With r²SCAN, we obtain for Mo2RuB2 (P4/mnc) a density of 9.51 g/cm³, an energy above competing phases of 27 meV/atom, a cohesive energy of 6.38 eV/atom and a states at Fermi level of 0.31 per eV per atom.
Calculations on Y$_2$Hf$_2$N$_3$ (#166) with r²SCAN yield a density of 9.14 g/cm³, an energy above competing phases of 123 meV/atom, a cohesive energy of 6.64 eV/atom and a states at Fermi level of 0.49 per eV per atom.